First-principles data

According to r²SCAN+rVV10, a Pca2_1 Hf0.5Zr0.5O2 (011) slab in vacuum (8 cation layers) (P ∥ c, alternating Hf/Zr planes, 4 H2O(ads)/37 Å² on each face) (remark: not checked against measurements) has a mean Bader charge of H2O bound to no cations (at the polarization's negative face) of -0.01 e, an average cation–H2O bond length for 1-fold coordinated H2O on the negative polar surface of 2.28 Å and a mean q_Bader of H2O bound to 1 cation (P− surface) of 0.01 e. According to r²SCAN+rVV10, a Pca2_1 HfO2 (001) slab in vacuum (6 cation layers) (polar c axis, 26 Å² surface cell with 4 H2O adsorbed per face and 1 H⁺ moved from the P+ face to the P− face) (remark: not checked against measurements) has a mean Bader charge of H2O bound to no cations (at the polarization's negative face) of 0.00 e, an average cation–H2O bond length for 1-fold coordinated H2O on the negative polar surface of 2.26 Å and a mean q_Bader of H2O bound to 1 cation (P− surface) of -0.03 e.